First-principles data

DFT-PBEsol gives Heusler ZrPd2Al [Fm-3m, #225] a minimum optical phonon frequency ω_min at the Γ point (imaginary modes negative) of 70.11 1/cm.
PET-OMAD-S (machine-learned potential) gives half-Heusler LiAlGe a formation energy per atom of -0.30 eV per atom.
DFT-PBEsol predicts that calcite-type ScBO3 (under 3 GPa pressure) has a volumetric change of -1.728 %.
DFT-PBE gives GaSb an atomic volume of 29.9 Å^3/atom.
EAM (force field) predicts that TiTaCu2 [P-6m2, #187] has an atomic volume of 14.7 Å^3/atom.
DFT (LDA) predicts that In2AlAs3 [I-4m2, #119] has an atomic volume of 25.5 Å^3/atom.
DFT (r2SCAN) gives NaCu2 [P6/mmm, #191] an atomic volume of 18.1 Å^3/atom.
GW (G0W0 from PBE) gives CaF2 [Fm-3m, #225] (under 8 GPa pressure) a computed band gap of 11.16 eV. In the lab, CaF2 (Fm-3m) at ambient pressure shows a band gap of 12.1 eV.
DFT-PBEsol predicts that HfZr2N3 [I4/mmm, #139] has a minimum optical phonon frequency ω_min at the Γ point (imaginary modes negative) of 145.4 1/cm, a phonon-limited basal-plane resistivity at room temperature of 11.74 micro-ohm cm, a phonon-limited resistivity along the c axis at room temperature of 17.54 micro-ohm cm, a λ_e-ph of 0.678 and a mean free path l_e of conduction electrons at room temperature of 5.937 nm.
TPSS predicts that RbNa2 [P-3m1, #164] has an electronic density of states near the Fermi level (within about 0.4 eV) of 0.605 states/eV per atom.
MACE-MPA-0 (machine-learned potential) predicts that Ru3Cu [P-6m2] has a Voigt–Reuss–Hill shear modulus of 123.3 GPa, an isotropic Young's modulus in the Voigt–Reuss–Hill (VRH) scheme of 318.6 GPa, a single-crystal elastic constant C11 of 465.1 GPa, a single-crystal elastic constant C12 of 168.2 GPa, a single-crystal elastic constant C13 of 156.4 GPa and a single-crystal elastic constant C33 of 410.6 GPa.
DFT-PBEsol gives NaInO2 [R-3m, #166] (-0.5% uniaxial deformation along [0001]) (remark: doubtful) a hole conductivity effective mass (directional harmonic mean) of 1.452 m₀.